Simulation summary

Q: What does r²SCAN+rVV10 give for C5H12AlN (space group P2_1/c)?
A: The field gradient Vzz (N) is -6.87 ×10²¹ V/m², the field gradient's asymmetry (N) is 0.80, the quadrupole coupling size (N) is 3.40 MHz, the highest NQR line (N) is 3.22 MHz, the field gradient Vzz (Al) is -3.78 ×10²¹ V/m² and the field gradient's asymmetry (Al) is 0.88.

Task: estimate the DFT-r2SCAN result for DyMn2Si2 (dysprosium manganese silicide) (space group I4/mmm).
Answer: field gradient Vzz (Mn) 0.72 ×10²¹ V/m², field gradient's asymmetry (Mn) 0.00, quadrupole coupling size (Mn) 5.71 MHz, highest NQR line (Mn) 1.71 MHz, field gradient Vzz (Si) 1.86 ×10²¹ V/m² and field gradient's asymmetry (Si) 0.00

Task: estimate the r²SCAN+rVV10 result for KAgTeCl6 (space group P312).
Answer: field gradient Vzz (K) -0.108 ×10²¹ V/m², field gradient's asymmetry (K) 0.01, quadrupole coupling size (K) 0.157 MHz, highest NQR line (K) 0.079 MHz, field gradient Vzz (Ag) 1.48 ×10²¹ V/m² and field gradient's asymmetry (Ag) 0.00

Q: What does DFT-r2SCAN give for LaVO4 (lanthanum vanadium oxide) (space group I4_1/a)?
A: The field gradient Vzz (La) is -8.12 ×10²¹ V/m², the field gradient's asymmetry (La) is 0.00, the quadrupole coupling size (La) is 40.5 MHz, the highest NQR line (La) is 8.67 MHz, the field gradient Vzz (V) is 3.54 ×10²¹ V/m² and the field gradient's asymmetry (V) is 0.00.

Q: What does DFT-r2SCAN give for the Sc-Mg-In compound Sc2MgIn2 (space group P4/mbm)?
A: The field gradient Vzz (Sc) is 2.31 ×10²¹ V/m², the field gradient's asymmetry (Sc) is 0.83, the quadrupole coupling size (Sc) is 12.3 MHz, the highest NQR line (Sc) is 2.44 MHz, the field gradient Vzz (Mg) is 0.80 ×10²¹ V/m² and the field gradient's asymmetry (Mg) is 0.00.

Q: What does r²SCAN+rVV10 give for LaSe2 (space group P21/c)?
A: The field gradient Vzz (La) is -5.05 ×10²¹ V/m², the field gradient's asymmetry (La) is 0.65, the quadrupole coupling size (La) is 25.2 MHz and the highest NQR line (La) is 5.15 MHz.

Q: What does DFT-r2SCAN give for Na9AcSi4S12 (space group C2)?
A: The field gradient Vzz (Ac) is -9.37 ×10²¹ V/m² and the field gradient's asymmetry (Ac) is 0.22.

Task: estimate the r²SCAN+U result for Mn3W(PO4)6 (space group R3).
Answer: field gradient Vzz (W) -0.77 ×10²¹ V/m² and field gradient's asymmetry (W) 0.00

Task: estimate the r²SCAN+rVV10 result for KEuS2 (potassium europium sulfide) (space group R-3m).
Answer: field gradient Vzz (K) -1.45 ×10²¹ V/m², field gradient's asymmetry (K) 0.00, quadrupole coupling size (K) 2.12 MHz, highest NQR line (K) 1.06 MHz, field gradient Vzz (S) 1.52 ×10²¹ V/m² and field gradient's asymmetry (S) 0.00

Q: What does DFT-r2SCAN give for Pd5GeP (space group P4/mmm)?
A: The field gradient Vzz (Ge) is 1.61 ×10²¹ V/m², the field gradient's asymmetry (Ge) is 0.00, the quadrupole coupling size (Ge) is 7.65 MHz, the highest NQR line (Ge) is 1.27 MHz, the field gradient Vzz (P) is 0.39 ×10²¹ V/m² and the field gradient's asymmetry (P) is 0.00.

Task: estimate the r²SCAN+U result for CrP4O11 (space group P2_1/c).
Answer: field gradient Vzz (Cr) -7.68 ×10²¹ V/m², field gradient's asymmetry (Cr) 0.29, quadrupole coupling size (Cr) 27.9 MHz and highest NQR line (Cr) 14.1 MHz

Q: What does r²SCAN+U+rVV10 give for MoBr3 (molybdenum bromide) (space group P6_3/mcm)?
A: The field gradient Vzz (Mo) is -0.79 ×10²¹ V/m², the field gradient's asymmetry (Mo) is 0.00, the quadrupole coupling size (Mo) is 0.420 MHz, the highest NQR line (Mo) is 0.126 MHz, the field gradient Vzz (Br) is -28.6 ×10²¹ V/m² and the field gradient's asymmetry (Br) is 0.25.

Q: What does DFT-r2SCAN give for Ba2Ag4Ga3Al (space group P-4m2)?
A: The field gradient Vzz (Ba) is -0.64 ×10²¹ V/m², the field gradient's asymmetry (Ba) is 0.15, the quadrupole coupling size (Ba) is 3.64 MHz, the highest NQR line (Ba) is 1.83 MHz, the field gradient Vzz (Al) is -1.51 ×10²¹ V/m² and the field gradient's asymmetry (Al) is 0.00.

Task: estimate the DFT-r2SCAN result for CuNi6S8 (space group R-3).
Answer: field gradient Vzz (Cu) -6.04 ×10²¹ V/m², field gradient's asymmetry (Cu) 0.00, quadrupole coupling size (Cu) 32.1 MHz, highest NQR line (Cu) 16.1 MHz, field gradient Vzz (Ni) -5.33 ×10²¹ V/m² and field gradient's asymmetry (Ni) 0.28

Q: What does DFT-r2SCAN give for Cu4AuSb (space group F-43m)?
A: The field gradient Vzz (Cu) is -5.56 ×10²¹ V/m², the field gradient's asymmetry (Cu) is 0.00, the quadrupole coupling size (Cu) is 29.6 MHz, the highest NQR line (Cu) is 14.8 MHz, the field gradient Vzz (Au) is 0.00 ×10²¹ V/m² and the field gradient Vzz (Sb) is 0.00 ×10²¹ V/m².

Q: What does DFT-r2SCAN give for the Zr-W-Mo compound ZrW5Mo6 (space group Immm)?
A: The field gradient Vzz (Zr) is -1.46 ×10²¹ V/m², the field gradient's asymmetry (Zr) is 0.82, the quadrupole coupling size (Zr) is 6.23 MHz and the highest NQR line (Zr) is 1.70 MHz.

Q: What does DFT-r2SCAN give for AlB2-type ThSi2?
A: The field gradient Vzz (Th) is -10.6 ×10²¹ V/m², the field gradient's asymmetry (Th) is 0.00, the quadrupole coupling size (Th) is 799 MHz, the highest NQR line (Th) is 240 MHz, the field gradient Vzz (Si) is -2.90 ×10²¹ V/m² and the field gradient's asymmetry (Si) is 0.00.

Q: What does r²SCAN+U give for delafossite AgNiO2 (space group R-3m)?
A: The field gradient Vzz (Ag) is -17.0 ×10²¹ V/m², the field gradient's asymmetry (Ag) is 0.00, the field gradient Vzz (Ni) is 0.06 ×10²¹ V/m², the field gradient's asymmetry (Ni) is 0.01, the quadrupole coupling size (Ni) is 0.232 MHz and the highest NQR line (Ni) is 0.116 MHz.

Q: What does DFT-r2SCAN give for the Y-Mg-Sn compound YMgSn (space group Pnma)?
A: The field gradient Vzz (Sn) is 11.5 ×10²¹ V/m² and the field gradient's asymmetry (Sn) is 0.02.

Q: What does DFT-r2SCAN give for Ba2Zn2Si (barium zinc silicide) (space group C2/m)?
A: The field gradient Vzz (Si) is 0.66 ×10²¹ V/m² and the field gradient's asymmetry (Si) is 0.93.

Q: What does DFT-r2SCAN give for the Sc-Ni-Ga compound ScNi2Ga2 (space group I4/mmm)?
A: The field gradient Vzz (Sc) is 1.22 ×10²¹ V/m², the field gradient's asymmetry (Sc) is 0.00, the quadrupole coupling size (Sc) is 6.51 MHz and the highest NQR line (Sc) is 1.40 MHz.

Task: estimate the r²SCAN+U result for KPbPuCl6 (potassium lead plutonium chloride) (space group P4_2nm).
Answer: field gradient Vzz (K) 0.56 ×10²¹ V/m², field gradient's asymmetry (K) 0.24, quadrupole coupling size (K) 0.819 MHz, highest NQR line (K) 0.413 MHz, field gradient Vzz (Pb) -4.49 ×10²¹ V/m² and field gradient's asymmetry (Pb) 0.54

Q: What does DFT-r2SCAN give for the Y-Co-Ag compound Y5Co2Ag (space group I4/mcm)?
A: The field gradient Vzz (Co) is 3.33 ×10²¹ V/m², the field gradient's asymmetry (Co) is 0.33, the quadrupole coupling size (Co) is 33.8 MHz, the highest NQR line (Co) is 7.17 MHz, the field gradient Vzz (Ag) is 0.31 ×10²¹ V/m² and the field gradient's asymmetry (Ag) is 0.00.

Q: What does DFT-r2SCAN give for Ru3CuAl4 (space group Pmmm)?
A: The field gradient Vzz (Cu) is 5.03 ×10²¹ V/m², the field gradient's asymmetry (Cu) is 0.20, the quadrupole coupling size (Cu) is 26.8 MHz and the highest NQR line (Cu) is 13.5 MHz.